Calculated properties

hexagonal gadolinium disilicide by r2SCAN => ρ_calc 6.12 g/cm^3, decomposition energy ΔEd (compound minus competing phases) 46 meV per atom, cohesion energy 5.03 eV atom⁻¹, DOS at the Fermi level 0.34 per eV per atom; vs expt.: GdSi2 (phase not stated): density 6.43 g/cm³
chalcopyrite BeSiAs2 in I-42d, #122 by r2SCAN => ρ_calc 4.10 g/cm^3, decomposition energy ΔEd (compound minus competing phases) -118 meV per atom, cohesion energy 3.85 eV atom⁻¹
MnGaAl2 in P4_2/mnm, #136 by r2SCAN => ρ_calc 4.56 g/cm^3, decomposition energy ΔEd (compound minus competing phases) 65 meV per atom, cohesion energy 3.45 eV atom⁻¹, DOS at the Fermi level 0.06 per eV per atom
Ti4GaC2 in R-3m, #166 by r2SCAN => ρ_calc 5.01 g/cm^3, decomposition energy ΔEd (compound minus competing phases) 109 meV per atom, cohesion energy 5.99 eV atom⁻¹, DOS at the Fermi level 0.41 per eV per atom